Relaxed structures from a DFT study of CH3CH(CH3)OH adsorbed on Ru(0001) precovered with 1.3 cod per nm²

They can include metastable forms and reference structures, such as a clean host or a free molecule. Learned potentials proposed many of the starting structures, and made any amorphous part.

A slab (C19H32ORu100), relaxed in rev-vdW-DF2 with the first 50 atoms held:
152
Lattice="13.5531 0 0 -6.7765 11.7373 0 0 0 25" pbc="T T F"
Ru 0 1.565 6
Ru 2.711 1.565 6
Ru 5.421 1.565 6
Ru 8.132 1.565 6
Ru 10.842 1.565 6
Ru -1.355 3.912 6
Ru 1.355 3.912 6
Ru 4.066 3.912 6
Ru 6.777 3.912 6
Ru 9.487 3.912 6
Ru -2.711 6.26 6
Ru 0 6.26 6
Ru 2.711 6.26 6
Ru 5.421 6.26 6
Ru 8.132 6.26 6
Ru -4.066 8.607 6
Ru -1.355 8.607 6
Ru 1.355 8.607 6
Ru 4.066 8.607 6
Ru 6.776 8.607 6
Ru -5.421 10.955 6
Ru -2.711 10.955 6
Ru 0 10.955 6
Ru 2.711 10.955 6
Ru 5.421 10.955 6
Ru 1.355 0.782 8.138
Ru 4.066 0.782 8.138
Ru 6.777 0.782 8.138
Ru 9.487 0.782 8.138
Ru 12.198 0.782 8.138
Ru 0 3.13 8.138
Ru 2.711 3.13 8.138
Ru 5.421 3.13 8.138
Ru 8.132 3.13 8.138
Ru 10.843 3.13 8.138
Ru -1.355 5.477 8.138
Ru 1.355 5.477 8.138
Ru 4.066 5.477 8.138
Ru 6.777 5.477 8.138
Ru 9.487 5.477 8.138
Ru -2.711 7.825 8.138
Ru 0 7.825 8.138
Ru 2.711 7.825 8.138
Ru 5.421 7.825 8.138
Ru 8.132 7.825 8.138
Ru -4.066 10.172 8.138
Ru -1.355 10.172 8.138
Ru 1.355 10.172 8.138
Ru 4.066 10.172 8.138
Ru 6.777 10.172 8.138
Ru 0.018 1.558 10.269
Ru 2.697 1.553 10.28
Ru 5.43 1.565 10.284
Ru 8.13 1.553 10.27
Ru 10.837 1.568 10.28
Ru -1.359 3.912 10.264
Ru 1.365 3.91 10.276
Ru 4.068 3.905 10.275
Ru 6.776 3.915 10.28
Ru 9.487 3.908 10.267
Ru -2.703 6.27 10.27
Ru 0 6.283 10.258
Ru 2.711 6.272 10.268
Ru 5.425 6.253 10.261
Ru 8.123 6.255 10.266
Ru -4.062 8.598 10.263
Ru -1.331 8.6 10.265
Ru 1.339 8.598 10.263
Ru 4.063 8.61 10.265
Ru 6.783 8.609 10.268
Ru -5.42 10.974 10.26
Ru -2.719 10.963 10.281
Ru -0.002 10.956 10.265
Ru 2.724 10.96 10.257
Ru 5.434 10.954 10.28
Ru 6.789 0.787 12.316
Ru 9.499 0.773 12.329
Ru 0.023 3.127 12.34
Ru 8.161 3.12 12.329
Ru 2.729 3.194 12.324
Ru 10.805 3.156 12.324
Ru -1.404 5.476 12.347
Ru 4.074 5.481 12.32
Ru 6.777 5.507 12.327
Ru 9.47 5.47 12.321
Ru -2.782 7.816 12.318
Ru 2.786 7.813 12.324
Ru 5.415 7.832 12.332
Ru 8.14 7.789 12.325
Ru 6.74 10.119 12.325
Ru 4.087 10.164 12.319
Ru 12.185 0.743 12.379
Ru 4.081 0.783 12.36
Ru 5.446 3.133 12.376
Ru 1.408 5.506 12.353
Ru -4.081 10.14 12.351
Ru -1.358 10.168 12.35
Ru 1.385 10.196 12.355
Ru 1.366 0.791 12.829
Ru 0 7.824 12.825
H 12.178 1.085 14.23
H -0.245 3.05 14.167
H -1.209 5.32 14.187
H 1.095 5.363 14.215
H -3.892 10.208 14.192
H -1.057 10.275 14.237
H 1.22 10.327 14.194
H 3.983 0.494 14.268
C 0.505 2.149 14.327
C -0.789 6.41 14.327
C 0.818 9.225 14.323
C -4.637 11.109 14.329
C 2.851 0.631 14.435
C -0.229 0.9 14.384
C 0.66 6.422 14.392
C -0.631 9.211 14.407
H 5.396 4.297 14.593
H 7.561 3.173 14.723
O 5.477 3.319 14.711
H 2.767 8.643 14.941
H 7.434 9.701 14.916
H 6.509 0.939 14.986
H 1.98 3.53 14.99
H -2.727 6.988 14.973
C 1.736 8.547 15.327
C -5.697 10.642 15.315
C 1.519 2.599 15.367
C 6.715 3.038 15.438
C -1.693 7.081 15.35
C 6.719 11.652 15.535
C 2.633 1.575 15.614
C 1.415 7.062 15.554
C -1.366 8.563 15.578
H 2.357 6.512 15.706
H 5.774 11.102 15.669
H 3.571 2.112 15.816
H -2.302 9.114 15.763
C 6.66 1.589 15.868
H 6.918 5.058 16.194
H 7.612 1.3 16.338
H 1.005 2.862 16.313
H -1.659 6.52 16.306
H 1.714 9.104 16.286
H -5.219 10.377 16.28
H 0.108 0.491 16.463
H 2.413 0.964 16.508
H 0.818 6.927 16.473
H -0.748 8.692 16.484
H 5.839 1.416 16.582
C 6.869 4.027 16.578
H 7.803 3.827 17.123
H 6.027 3.948 17.284

A slab (C19H32ORu100), relaxed in rev-vdW-DF2 with the first 50 atoms held:
152
Lattice="13.5531 0 0 -6.7765 11.7373 0 0 0 25" pbc="T T F"
Ru 0 1.565 6
Ru 2.711 1.565 6
Ru 5.421 1.565 6
Ru 8.132 1.565 6
Ru 10.842 1.565 6
Ru -1.355 3.912 6
Ru 1.355 3.912 6
Ru 4.066 3.912 6
Ru 6.777 3.912 6
Ru 9.487 3.912 6
Ru -2.711 6.26 6
Ru 0 6.26 6
Ru 2.711 6.26 6
Ru 5.421 6.26 6
Ru 8.132 6.26 6
Ru -4.066 8.607 6
Ru -1.355 8.607 6
Ru 1.355 8.607 6
Ru 4.066 8.607 6
Ru 6.776 8.607 6
Ru -5.421 10.955 6
Ru -2.711 10.955 6
Ru 0 10.955 6
Ru 2.711 10.955 6
Ru 5.421 10.955 6
Ru 1.355 0.782 8.138
Ru 4.066 0.782 8.138
Ru 6.777 0.782 8.138
Ru 9.487 0.782 8.138
Ru 12.198 0.782 8.138
Ru 0 3.13 8.138
Ru 2.711 3.13 8.138
Ru 5.421 3.13 8.138
Ru 8.132 3.13 8.138
Ru 10.843 3.13 8.138
Ru -1.355 5.477 8.138
Ru 1.355 5.477 8.138
Ru 4.066 5.477 8.138
Ru 6.777 5.477 8.138
Ru 9.487 5.477 8.138
Ru -2.711 7.825 8.138
Ru 0 7.825 8.138
Ru 2.711 7.825 8.138
Ru 5.421 7.825 8.138
Ru 8.132 7.825 8.138
Ru -4.066 10.172 8.138
Ru -1.355 10.172 8.138
Ru 1.355 10.172 8.138
Ru 4.066 10.172 8.138
Ru 6.777 10.172 8.138
Ru 0.015 1.553 10.286
Ru 2.692 1.56 10.268
Ru 5.429 1.566 10.287
Ru 8.133 1.554 10.268
Ru 10.833 1.567 10.274
Ru -1.357 3.907 10.266
Ru 1.349 3.913 10.273
Ru 4.073 3.909 10.278
Ru 6.779 3.911 10.27
Ru 9.487 3.916 10.278
Ru -2.712 6.257 10.263
Ru 0.001 6.276 10.267
Ru 2.715 6.284 10.259
Ru 5.414 6.265 10.271
Ru 8.141 6.253 10.265
Ru -4.068 8.608 10.265
Ru -1.351 8.61 10.263
Ru 1.37 8.6 10.261
Ru 4.04 8.601 10.269
Ru 6.776 8.597 10.263
Ru -5.42 10.972 10.26
Ru -2.723 10.954 10.277
Ru -0.01 10.964 10.253
Ru 2.715 10.955 10.263
Ru 5.43 10.962 10.281
Ru 6.78 0.748 12.319
Ru 9.496 0.814 12.325
Ru 2.677 3.133 12.336
Ru 8.152 3.121 12.331
Ru 10.831 3.142 12.337
Ru -0.033 3.195 12.326
Ru -1.365 5.463 12.325
Ru 1.307 5.513 12.349
Ru 6.811 5.493 12.319
Ru 9.498 5.483 12.337
Ru -2.699 7.837 12.327
Ru -0.07 7.819 12.324
Ru 5.499 7.814 12.32
Ru 8.129 7.791 12.326
Ru -4.02 10.112 12.327
Ru -1.37 10.166 12.316
Ru 4.081 0.729 12.367
Ru 12.178 0.806 12.371
Ru 5.471 3.141 12.359
Ru 4.113 5.485 12.351
Ru 6.802 10.143 12.351
Ru 1.329 10.201 12.358
Ru 4.072 10.168 12.351
Ru 1.358 0.79 12.826
Ru 2.732 7.827 12.825
H 4.076 1.09 14.222
H 2.949 3.059 14.167
H 3.853 5.329 14.181
H 1.58 5.376 14.217
H 6.613 10.21 14.191
H 3.781 10.268 14.241
H 1.512 10.358 14.192
H 12.278 0.483 14.269
C 2.206 2.159 14.326
C 3.463 6.424 14.336
C 1.892 9.247 14.318
C -6.198 11.115 14.328
C -0.142 0.632 14.427
C 2.94 0.91 14.386
C 2.014 6.437 14.388
C 3.34 9.21 14.412
H 5.749 4.317 14.495
O 5.58 3.373 14.747
H 7.608 2.87 14.752
H -0.069 8.694 14.927
H -4.714 9.712 14.924
H 0.734 3.541 14.99
H 5.401 6.971 15.009
H 6.261 0.839 15.126
C 0.959 8.578 15.315
C -5.141 10.653 15.319
C 1.188 2.606 15.363
C 4.363 7.074 15.374
C 6.761 2.913 15.477
C 1.251 7.086 15.538
C -4.009 11.666 15.541
C 0.066 1.585 15.6
C 4.055 8.561 15.595
H 0.297 6.552 15.673
H -3.063 11.12 15.682
H -0.875 2.124 15.79
H 4.996 9.101 15.786
C 6.466 1.516 15.974
H 7.305 4.904 16.134
H 1.701 2.861 16.312
H 4.306 6.513 16.329
H 0.988 9.13 16.277
H -5.623 10.388 16.283
H 2.598 0.51 16.466
H 0.272 0.982 16.503
H 7.337 1.121 16.518
H 1.83 6.936 16.467
H 3.43 8.701 16.494
H 5.595 1.516 16.649
C 7.091 3.914 16.569
H 7.987 3.591 17.118
H 6.255 4.008 17.28

A slab (C16H24Ru100), relaxed in rev-vdW-DF2 with the first 50 atoms held:
140
Lattice="13.5531 0 0 -6.7765 11.7373 0 0 0 25" pbc="T T F"
Ru 0 1.565 6
Ru 2.711 1.565 6
Ru 5.421 1.565 6
Ru 8.132 1.565 6
Ru 10.842 1.565 6
Ru -1.355 3.912 6
Ru 1.355 3.912 6
Ru 4.066 3.912 6
Ru 6.777 3.912 6
Ru 9.487 3.912 6
Ru -2.711 6.26 6
Ru 0 6.26 6
Ru 2.711 6.26 6
Ru 5.421 6.26 6
Ru 8.132 6.26 6
Ru -4.066 8.607 6
Ru -1.355 8.607 6
Ru 1.355 8.607 6
Ru 4.066 8.607 6
Ru 6.776 8.607 6
Ru -5.421 10.955 6
Ru -2.711 10.955 6
Ru 0 10.955 6
Ru 2.711 10.955 6
Ru 5.421 10.955 6
Ru 1.355 0.782 8.138
Ru 4.066 0.782 8.138
Ru 6.777 0.782 8.138
Ru 9.487 0.782 8.138
Ru 12.198 0.782 8.138
Ru 0 3.13 8.138
Ru 2.711 3.13 8.138
Ru 5.421 3.13 8.138
Ru 8.132 3.13 8.138
Ru 10.843 3.13 8.138
Ru -1.355 5.477 8.138
Ru 1.355 5.477 8.138
Ru 4.066 5.477 8.138
Ru 6.777 5.477 8.138
Ru 9.487 5.477 8.138
Ru -2.711 7.825 8.138
Ru 0 7.825 8.138
Ru 2.711 7.825 8.138
Ru 5.421 7.825 8.138
Ru 8.132 7.825 8.138
Ru -4.066 10.172 8.138
Ru -1.355 10.172 8.138
Ru 1.355 10.172 8.138
Ru 4.066 10.172 8.138
Ru 6.777 10.172 8.138
Ru 0.018 1.558 10.27
Ru 2.698 1.552 10.284
Ru 5.432 1.567 10.275
Ru 8.13 1.554 10.276
Ru 10.836 1.568 10.282
Ru -1.36 3.911 10.263
Ru 1.363 3.912 10.274
Ru 4.068 3.907 10.268
Ru 6.775 3.914 10.276
Ru 9.487 3.909 10.264
Ru -2.704 6.27 10.272
Ru 0.002 6.282 10.259
Ru 2.709 6.273 10.27
Ru 5.426 6.255 10.266
Ru 8.123 6.256 10.268
Ru -4.064 8.597 10.263
Ru -1.332 8.601 10.267
Ru 1.34 8.598 10.262
Ru 4.064 8.609 10.266
Ru 6.782 8.608 10.268
Ru -5.42 10.974 10.26
Ru -2.72 10.962 10.279
Ru -0.004 10.956 10.263
Ru 2.723 10.96 10.256
Ru 5.433 10.955 10.28
Ru 6.778 0.813 12.325
Ru 9.497 0.773 12.329
Ru 0.022 3.127 12.34
Ru 5.436 3.141 12.338
Ru 8.141 3.118 12.337
Ru 2.747 3.193 12.326
Ru 10.802 3.155 12.324
Ru -1.404 5.476 12.347
Ru 4.081 5.466 12.325
Ru 6.772 5.48 12.335
Ru 9.468 5.468 12.32
Ru -2.783 7.817 12.319
Ru 2.784 7.815 12.325
Ru 5.415 7.834 12.329
Ru 8.139 7.792 12.324
Ru 6.741 10.119 12.325
Ru 4.087 10.164 12.319
Ru 12.185 0.744 12.38
Ru 4.092 0.8 12.37
Ru 1.407 5.505 12.355
Ru -4.082 10.14 12.35
Ru -1.358 10.17 12.351
Ru 1.385 10.196 12.354
Ru 1.365 0.79 12.822
Ru -0.003 7.824 12.819
H 12.191 1.092 14.234
H -0.228 3.056 14.168
H -1.216 5.323 14.185
H 1.086 5.361 14.215
H -3.889 10.207 14.188
H -1.048 10.28 14.236
H 1.223 10.329 14.191
H 3.997 0.479 14.262
C 0.519 2.153 14.325
C -0.794 6.414 14.324
C 0.821 9.225 14.318
C -4.633 11.11 14.325
C 2.864 0.628 14.424
C -0.218 0.906 14.387
C 0.654 6.422 14.391
C -0.628 9.213 14.403
H 2.771 8.63 14.925
H 7.434 9.708 14.913
H 1.993 3.537 14.982
H -2.733 7.002 14.961
C -1.699 7.088 15.343
C 1.741 8.544 15.318
C -5.69 10.646 15.313
C 1.54 2.603 15.359
C 6.734 11.662 15.541
C 2.66 1.582 15.597
C 1.411 7.062 15.552
C -1.364 8.567 15.574
H 2.349 6.508 15.71
H 5.788 11.119 15.688
H 3.602 2.12 15.783
H -2.296 9.123 15.762
H 1.03 2.861 16.309
H -1.676 6.525 16.297
H 1.731 9.104 16.274
H -5.21 10.374 16.275
H 0.135 0.505 16.464
H 2.457 0.981 16.5
H 0.811 6.935 16.47
H -0.744 8.691 16.48
